Computed values

OFR2 gives the Pt-Pd-Hg compound PtPd6Hg (#123) a N(E) within ~0.2 eV of EF of 1.640 states/eV per atom.

HSE06+D3(BJ) gives niobium sulfide (NbS2) (#166) (-3% uniaxial strain along [11-20]) a N(E) within ~0.2 eV of EF of 0.435 states/eV per atom, a Fermi-surface average of vF of 5.913 10⁵ m/s, a strain energy per atom of 10.07 meV/atom and an axial stress under uniaxial loading (tensile positive) of -5.824 GPa.

rVV10 predicts that C3H6N8 (#2) (+2% biaxial strain in the (001) plane) has a strain energy per atom of 0.956 meV/atom and an average in-plane normal stress (+ tensile, − compressive) of 0.851 GPa.

PBEsol predicts that tin telluride (Sn2Te3) (#166) (on the lattice of Pt2Te3) (remark: doubtful) has a N(E) within ~0.2 eV of EF of 0.370 states/eV per atom.

OFR2 predicts that P2OS2 (#12) has a calculated min. direct gap of 1.338 eV.

r2SCAN gives the Zr-Mo compound Zr4Mo3 (#12) an atomic volume of 19.3 Å³/atom.

PBEsol+D3 predicts that MgGeP2 (#122) (+2% biaxial strain in the (001) plane) has a conduction-band effective mass of 0.36 m_0.

PBEsol gives the Sc-Pt-Mn compound Sc3PtMn2 (#123) a net magnetization of 0.53 μ_B/atom.

PBEsol predicts that lead silver aluminum selenide (PbAg2AlSe4) (#23) has an atomic volume of 23.5 Å³/atom.

MVS predicts that MgHg2SeTe2 (#71) (on the lattice of MgCd2SeTe2) has a N(E) within ~0.2 eV of EF of 0.230 states/eV per atom.

r2SCAN gives BaOsSbO6 (#149) an atomic volume of 15.7 Å³/atom.

HSE12s gives the Lu-Ni-Ga compound LuNiGa5 (#123) an atomic volume of 16.9 Å³/atom.